Calculated properties

one absorbed water molecule (undissociated or split into a hydroxyl pair) in amorphous InGaZnO4 at a reduced mass density of 5.53 g/cm³, mean over sites beside voids, Fermi level at the conduction band minimum, against water vapour / HSE06 (relaxed in HSE06) (remark: a learned potential made the glass; not checked against measurements, and a related check on crystals missed; without dispersion) / formation energy (charge 0, as two hydroxyls): -1.07 eV / formation energy (charge 0, as a whole molecule): -0.70 eV
adsorbed NC(O)O on Cu(111) / RPBE//rev-vdW-DF2 (remark: the same calculation in rev-vdW-DF2 missed its lab check) / formation energy relative to NH3(g), CH4(g), H2O(g) and H2(g): 4.75 eV
W(CH2)(CH3)5 adsorbed on Si-terminated tetragonal WSi2(112) / r2SCAN+rVV10//rev-vdW-DF2 (remark: the same calculation in rev-vdW-DF2 missed its lab check; some starts fell apart, so it may be short-lived) / formation energy w.r.t. W(s) + CH4(g) + H2(g): 6.31 eV
amorphous gallium zinc oxide (5:1 Ga:Zn) with one O replaced by F, at an O site originally bonded to Ga at 1.85 Å, Ga at 1.86 Å, Ga at 1.96 Å, Fermi level at the conduction band minimum, against ½F2 and ½O2 / r²SCAN (remark: a learned potential made the glass; not checked against measurements; one site in one model; may include the glass's own relaxation) / energy of formation for charge state +1: -0.12 eV / energy of formation for charge state -1: 0.77 eV
adsorbed CCHCHC(C)C on Ir(211) / rev-vdW-DF2 (remark: this method missed its lab check) / E_f (vs. CH4(g), H2(g)): 6.43 eV
adsorbed Co(PF3) on Co(0001) / r2SCAN+rVV10//rev-vdW-DF2 (remark: the same calculation in rev-vdW-DF2 missed its lab check; a bond is so stretched that an adsorbate may be little more than its pieces; a ligand is bound by another atom than usual; some starts fell apart, so it may be short-lived) / E_form using solid Co and HF, PH3 and H2 gases as references: -2.12 eV
oxygen vacancy near the Al2O3/Al0.25Ga0.75N(0001) interface, 3.6 Å into the amorphous Al2O3 from interface 1, the Ga face, (0001), of Al0.25Ga0.75N against Al2O3, at a site bonded to 3 Al, Fermi level at the VBM of Al0.25Ga0.75N, against O2 molecules / r²SCAN (remark: one site in one model; not checked against measurements) / formation energy for a defect charge of 0: 6.58 eV
SiHBr bound to the Si-terminated (210) face of TiSi (unit cell with b < c < a) / rev-vdW-DF2 (remark: this method missed its lab check) / E_f [SiH4(g)/HBr(g)/H2(g) reference]: -1.77 eV
CH3CHCH adsorbed on Ru(0001) / rev-vdW-DF2 (remark: this method missed its lab check) / E_f (vs. CH4(g), H2(g)): 1.63 eV
interstitial F in amorphous In-Ga-Zn oxide (In:Ga:Zn = 2:1:3), at a site where it rests at charge -1 as a fluoride ion, with F bonded to Ga at 1.86 Å, In at 2.23 Å, Fermi level at the conduction band minimum, against ½F2 / HSE06 (relaxed in HSE06) (remark: a learned potential made the glass; not checked against measurements; one site in one model) / energy of formation for charge state -1: -3.12 eV
adsorbed N(CH3)2 on Mo(110) / rev-vdW-DF2 (remark: this method missed its lab check) / E_f [CH4(g)/NH3(g)/H2(g) reference]: 0.54 eV
an interstitial O2 molecule in amorphous Ga-Zn oxide (Ga:Zn = 1:5), at a site beside a void where it rests at charge 0 as a triplet O2 molecule, with O bonded to Zn at 2.40 Å, and O bonded to no metal, Fermi level at the conduction band minimum, against O2 gas / HSE06 (remark: a learned potential made the glass; not checked against measurements, and a related check on crystals missed; without dispersion; one site in one model) / energy of formation for charge state 0: 0.92 eV / energy of formation for charge state -1: -0.22 eV / energy of formation for charge state -2: -0.98 eV
interstitial O in amorphous In-Ga-Zn oxide (In:Ga:Zn = 4:1:1), at a site where it rests at charge 0 as a peroxide ion, with O bonded to Ga at 1.89 Å, In at 2.26 Å, and O bonded to Zn at 1.98 Å, In at 2.21 Å, Ga at 2.21 Å, Fermi level at the conduction band minimum, against ½O2 / HSE06 (remark: a learned potential made the glass; not checked against measurements, and a related check on crystals missed; one site in one model) / energy of formation for charge state 0: 1.23 eV
HCO adsorbed on the (110) facet of Al3Ti with Al as the terminating layer / RPBE//rev-vdW-DF2 (remark: the same calculation in rev-vdW-DF2 missed its lab check) / E_f [CH4(g)/H2O(g)/H2(g) reference]: 2.07 eV
F interstitial in amorphous In-Ga-O (In:Ga = 3:1), at a site where it rests at charge -1 as a fluoride ion, with F bonded to In at 2.20 Å, In at 2.25 Å, Fermi level at the conduction band minimum, against ½F2 / HSE06 (relaxed in HSE06) (remark: a learned potential made the glass; not checked against measurements; one site in one model) / energy of formation for charge state -1: -2.97 eV
amorphous indium zinc oxide (5:1 In:Zn) with one O replaced by N, at an O site originally bonded to In at 2.04 Å, In at 2.07 Å, In at 2.11 Å, Fermi level at the conduction band minimum, against ½N2 and ½O2 / HISS (remark: a learned potential made the glass; not checked against measurements, and a related check on crystals missed; one site in one model) / energy of formation for charge state +1: 5.24 eV / energy of formation for charge state -1: 4.75 eV